{"formula": "trigonal KSrRhF6", "sg": "P312", "xc": "PET-MAD-S 1.6 (machine-learned potential)", "bulk modulus B [GPa]": 54}
{"formula": "hexagonal HgZnSSe", "sg": "P63mc", "xc": "DFT-PBEsol", "bulk modulus B [GPa]": 62}
{"formula": "cubic Ti3PbB", "sg": "Pm-3m", "xc": "hybrid DFT (HSE06)", "bulk modulus B [GPa]": 140}